delafossite AgScO2 (R-3m) | PBE | mass density: 5.44 g/cm3 | energy above the convex hull of competing phases: -25 meV/atom | cohesive energy per atom: 5.50 eV per atom
U-Au-Al compound UAu₄Al₄ (#139) | r²SCAN | mass density: 11.28 g/cm3 | energy above the convex hull of competing phases: 31 meV/atom | cohesive energy per atom: 4.18 eV per atom | DOS at E_F: 0.36 per eV per atom